GGA-PBE gives M'-YTaO4 (P2/c) a minimum Ta–neighbor distance d_min of 1.881 Å.